DFT results

With r²SCAN+rVV10, we obtain for KPaS2 (space group R-3m, no. 166) a colour CIELAB (L*) of 51, a colour CIELAB (a*) of 15, a colour CIELAB (b*) of 16 and a colour CIELAB (C*) of 22.